With r²SCAN, we obtain for a neutral iridium-on-vanadium antisite (Ir_V) in rhombohedral Y2VIr3 (R-3m) (cell size N_atoms = 24) (remark: doubtful: the result may have an error that comes from the set-up or the analysis) a mean outward shift of the defect site's first shell of neighbours of 0.079 Å.

With GGA-PBEsol, we obtain for cubic Ti3Mn5 (Im-3m) a density of 7.251 g/cm³, a mean distance to the nearest neighbour of 2.496 Å, a lattice constant a of 5.765 Å and a mean distance from Mn to its 8 nearest neighbours of 2.496 Å.

Calculations on a neutral Ag vacancy in CsAgSiAs2 (C2/m) (30-atom cell, from the pure elements) with GGA-PBEsol yield a formation energy of 0.74 eV.

With HSE, we obtain for tetragonal MgYAgAu (I4/mmm) a density of states within about 0.4 eV of the Fermi level of 0.438 states/eV per atom and a highest zone-centre vibration of the computed cell of 213.1 cm⁻¹.

With r²SCAN, we obtain for substitutional boron on the carbon site (B_C) (next to 3 Ti and 3 W) in rhombohedral Zr2WTi2C5 (R3m) (1-in-20 replacement) a lattice constant a of 3.180 Å, a lattice constant c of 38.85 Å, a mean distance from the doped site to its 6 nearest neighbours of 2.231 Å and a change in volume per atom of 0.407 %.

Calculations on the (100) surface of Sc2RuZn4 (P4/nmm) (10.0 Å film) with HISS yield a density of states within about 0.2 eV of the Fermi level of 0.203 states/eV per atom.

Calculations on trigonal Mg3Nb6O11 (P-3m1) with DD-r2SCANH yield a calculated widest gap near the Fermi level of 1.496 eV and a calculated gap between filled and empty levels of 1.496 eV.

With HSE, we obtain for a neutral Mo vacancy (next to 2 S and 4 Te) in WMo3S4Te4 (Pmm2) (24-atom cell, from the pure elements) (remark: doubtful: it includes the strain energy of another functional's geometry) a formation energy of 4.63 eV.

With rVV10, we obtain for a neutral niobium-on-tellurium antisite (Nb_Te) (4-fold site) in trigonal NbCoTe2 (P3m1) (cell size N_atoms = 36) a net spin moment of the cell of 1 μB and a largest spin moment on one atom of 0.408 μB.

With PET-OMat-S (machine-learned potential), we obtain for a (010) slab of monoclinic ordered Mg0.5Cd0.5S0.75Se0.25 (Cm) (8.2 Å slab) a surface energy of 0.37 J/m2.

With LDA, we obtain for a (100) slab of tetragonal Ag2TeI4 (I4/m) (12.0 Å slab) (remark: doubtful: it includes the strain energy of another functional's geometry) a surface energy of 0.33 J/m2.

Calculations on a neutral Ga vacancy (site 3 of 3) in Sr2ZnGa4Ge3 (P-4m2) (30-atom cell, from the pure elements) with HSE (remark: doubtful: it includes the strain energy of another functional's geometry) yield a formation energy of 0.74 eV.

Calculations on monoclinic ordered CaMg5Al0.5Ga1.5 (C2) with HSE yield a density of states within about 0.4 eV of the Fermi level of 0.315 states/eV per atom.

Calculations on a (001) slab of tetragonal CrAl8 (I4/mmm) (5.9 Å slab) with HSE yield a work function of 4.46 eV.

With GGA-PBEsol, we obtain for a neutral copper vacancy defect (Vac_Cu) in monoclinic NaCu2H2Se2O10 (C2/m) (pure-element reservoirs, 34-atom supercell) a formation energy of 3.95 eV.

Calculations on Ru substituting for Ga (site 2 of 2) in CaGa4O7 (C2/c) (1 in 16) with LDA yield a net spin moment of the cell of 1.001 μB.

With GGA-PBEsol, we obtain for a slab model of the (100) surface of TiPd2Sn (~8 Å thick ({110} of the parent tetragonal lattice)) a density of states within about 0.2 eV of the Fermi level of 1.055 states/eV per atom.

Calculations on substitutional mercury on the zinc site (Hg_Zn) (next to 8 Hf, 1 Pt and 5 Zn) in tetragonal Hf5PtZn4 (P4/mmm) (1-in-16 replacement) with r2SCAN+SOC (remark: doubtful: it includes the strain energy of another functional's geometry) yield a substitution energy of 0.44 eV.

With GGA-PBEsol, we obtain for a neutral ruthenium vacancy defect (Vac_Ru) in tetragonal ZrRuPdGa (I-4m2) (cell size N_atoms = 32) a density of states within about 0.4 eV of the Fermi level of 0.411 states/eV per atom.

Calculations on substitutional arsenic on the tellurium site (As_Te) (next to 2 Ti and 1 Zr) in monoclinic ordered Zr0.5Ti0.5Se1.5Te0.5 (Pm) (1-in-4 replacement) with SevenNet-0 (machine-learned potential) (remark: doubtful: it includes the strain energy of another functional's geometry) yield a substitution energy of 0.64 eV.

Calculations on substitutional lead on the tantalum site (Pb_Ta) in tetragonal Ta2Co (I4/mcm) (25% Pb-doped) with GGA-PBEsol yield a density of states within about 0.4 eV of the Fermi level of 0.863 states/eV per atom.

With SCAN, we obtain for a (010) slab of triclinic LiC2HO2 (P-1) (9.4 Å slab) (remark: doubtful: it includes the strain energy of another functional's geometry) a surface energy of 0.33 J/m2.

Calculations on rhombohedral CaYTeSe (R3m) with PET-OMAD-S (machine-learned potential) yield a bulk modulus of 55 GPa.

With GGA-PBEsol, we obtain for tetragonal LaPd4Sn2 (P42/mnm) a lowest optical phonon at the zone centre (negative if imaginary) of 43.84 cm⁻¹.

With r²SCAN, we obtain for a (010) slab of monoclinic Ca3Co4Ga2 (C2/m) (6.1 Å slab) a magnetic moment of 0.58 μB/atom.

With GGA-PBEsol, we obtain for substitutional fluorine on the oxygen site (F_O) in tetragonal TbOCl (P4/nmm) (1-in-8 replacement) a net spin moment of the cell of 47 μB and a largest spin moment on one atom of 5.730 μB.

With GGA-PBEsol, we obtain for a (100) slab of tetragonal UIr2Si2 (P4/nmm) (8.1 Å slab) (remark: not the ground state) a density of states within about 0.2 eV of the Fermi level of 1.504 states/eV per atom, a spin polarisation near the Fermi level of 60.42 % and a largest spin moment on one atom of 1.695 μB.

With GGA-PBEsol, we obtain for a neutral W vacancy in ZrNbW4 (F-43m) (24-atom cell, from the pure elements) a formation energy of 3.40 eV.

Calculations on substitutional calcium on the yttrium site (Ca_Y) in tetragonal YZrCo2 (P4/mmm) (1-in-8 replacement) with WC yield a density of states within about 0.4 eV of the Fermi level of 0.725 states/eV per atom, a spin polarisation near the Fermi level of 1.57 %, a net spin moment of the cell of 8.896 μB and a largest spin moment on one atom of 0.830 μB.

Calculations on substitutional rubidium on the cesium site (Rb_Cs) in tetragonal Cs2PdI2Cl4 (I4/mmm) (1-in-8 replacement) with PET-MAD-S 1.6 (machine-learned potential) yield a substitution energy of 0.24 eV.

Calculations on the (11-20) surface of SrRuOsO6 (P312) (10.5 Å film) with GGA-PBEsol yield a magnetic moment of 0.11 μB/atom.

With r²SCAN, we obtain for monoclinic TlIn3Sc4O8 (Pm) an electron effective mass of 0.50 m_e.